First-principles data

compound, functional, remark, ΔE_elec of reaction [eV], Gibbs free energy of reaction at 200 °C and 1 bar partial pressure of each gas [eV], Gibbs free energy of reaction at 300 °C and 1 bar partial pressure of each gas [eV], Gibbs free energy of reaction at 400 °C and 1 bar partial pressure of each gas [eV]
the reaction 2 AlH3(N(CH3)3)(g) + MoI4(g) → Mo(s) + 2 AlHI2(g) + 2 N(CH3)3(g) + 2 H2(g), rev-vdW-DF2, "this method missed its lab check, putting depositions too far uphill", -1.87, -3.93, -4.32, -4.71
reaction Ru(MeCp)2(g) + 12 H2(g) → Ru(s) + 5/2 C2H4(g) + 7 CH4(g), optB88-vdW//rev-vdW-DF2, "this method missed its lab check, putting depositions too far uphill", -7.09, -4.19, -3.94, -3.65